Calculated properties

formula  system  functional  remark  energy of the molecular precursor state relative to the gas-phase molecule plus the empty glass [eV]
Si₂₈B₆P₄O₇₅ glass (a borophosphosilicate with Si, B and P in the atomic proportions 14:3:2)  reaction Si-O + H2S → Si-SH + H-O of one molecule with one Si-O bond, attack at the Si of one SiO4 unit, 1.62 Å bond taken as typical, leaving O shared by 2 Si with a bridging angle of 136°  PBE0-D3(BJ) on r2SCAN+rVV10 geometries  not checked against measurements; the glass is a bond-switching model  0.48
amorphous Si₄₀O₇₀ cell representing SiOₓ at x = 1.75  reaction Si-Si + NH3 → Si-NH2 + H-Si of one molecule with one Si-Si bond, low-product site with a 2.3 Å Si–Si bond, target Si bound to 3 O and 1 Si, leaving Si bound to 3 O and 1 Si inclined at 110°, 110° and 111° to the bond  PBE0-D3(BJ) on r2SCAN+rVV10 geometries  not checked against measurements; the glass is a bond-switching model  -0.09
amorphous silicon nitride with excess silicon and 13 at.% incorporated H (SiN:H, simulated as Si₅₂N₅₆H₁₆)  reaction Si-H + HCl → Si-Cl + H2 of one molecule with one Si-H bond, attack at Si bearing 1 H and 3 N, leaving H attached to 1 Si, one 1.48 Å bond chosen as representative  r2SCAN+rVV10  not checked against measurements; the glass is a bond-switching model  -0.46
amorphous Nb2O5  reaction Nb-O + NH3 → Nb-NH2 + H-O of one molecule with one Nb-O bond, at one 1.84 Å bond picked for a low transition state, with the attacked Nb bonded to 5 O, and the leaving O to 2 Nb at an angle of 132° to the bond  PBE0-D3(BJ) on r2SCAN+rVV10 geometries  not checked against measurements; a learned potential made the glass; other bonds change too; the search is unsure in glasses with a metal  -1.45
ZnSnO₃ (amorphous)  reaction Sn-O + H2 → Sn-H + H-O of one molecule with one Sn-O bond, for cleavage of one typical Sn–O bond of length 2.09 Å, Sn center bound to 6 O, departing O bound to 2 Sn and 1 Zn, angles at O of 98° and 108° to the bond  rev-vdW-DF2 on r2SCAN+rVV10 geometries  not checked against measurements; a learned potential made the glass; the search is unsure in glasses with a metal  0.85
GeSe (amorphous)  reaction Ge-Ge + H2S → Ge-SH + H-Ge of one molecule with one Ge-Ge bond, single site chosen for a low-energy TS: bond length 2.59 Å, Ge under attack bound to 3 Se and 1 Ge, departing Ge bound to 2 Se and 2 Ge with angles of 95°, 100° and 168° to that bond  r2SCAN on r2SCAN+rVV10 geometries  not checked against measurements; a learned potential made the glass  0.45
GeSe₂ (amorphous)  reaction Se-Se + HCl → Se-Cl + H-Se of one molecule with one Se-Se bond, at one typical 2.35 Å bond, attacked Se bonded to 1 Se and 1 Ge, leaving Se bonded to 1 Se and 1 Ge at 99° to the bond  rev-vdW-DF2 on r2SCAN+rVV10 geometries  not checked against measurements; a learned potential made the glass  -0.47
SnO₂ (amorphous)  reaction Sn-O + H2O → Sn-OH + H-O of one molecule with one Sn-O bond, one bond selected for low E_product, r = 1.97 Å, θ(Sn–O–Sn) = 142°, nearest neighbors of attacked Sn: 5 O, of leaving O: 2 Sn  PBE0-D3(BJ) on r2SCAN+rVV10 geometries  not checked against measurements; a learned potential made the glass; other bonds change too; the search is unsure in glasses with a metal  -0.83
BSG (Si₃₀B₈O₇₂, B:Si = 4:15)  reaction Si-O + HCl → Si-Cl + H-O of one molecule with one Si-O bond, one scissile bond of 1.62 Å selected for a low-lying transition state, with 4 O around the target Si and 2 Si around the leaving O, whose other bond is at 127° to it  rev-vdW-DF2 on r2SCAN+rVV10 geometries  not checked against measurements; the glass is a bond-switching model  -0.43
WO₃ (amorphous)  reaction W-O + H2O → W-OH + H-O of one molecule with one W-O bond, attack at the W of one WO6 unit, 1.83 Å bond taken as typical, leaving O shared by 2 W with a bridging angle of 112°  r2SCAN on r2SCAN+rVV10 geometries  not checked against measurements; a learned potential made the glass; other bonds change too; its cells are open ones, with large voids; the search is unsure in glasses with a metal  -1.15
Si₂₂C₂₂O₃₃H₆₆ supercell representing low-k OSG (SiCOH) with one terminal methyl per Si  reaction Si-O + H2S → Si-SH + H-O of one molecule with one Si-O bond, single typical site: bond length 1.61 Å, Si under attack with 3 O and 1 C neighbors, departing O with 2 Si neighbors and a bond angle of 149°  rev-vdW-DF2 on r2SCAN+rVV10 geometries  not checked against measurements; the glass is a bond-switching model  -0.43
hydrogenated amorphous silicon carbide (SiC:H) with 42% H (modelled as Si40C44H60)  reaction Si-H + H2S → Si-SH + H2 of one molecule with one Si-H bond, at one 1.49 Å bond picked as typical, with the attacked Si bonded to 2 H and 2 C, and the leaving H to 1 Si  r2SCAN+rVV10  not checked against measurements; the glass is a bond-switching model  0.30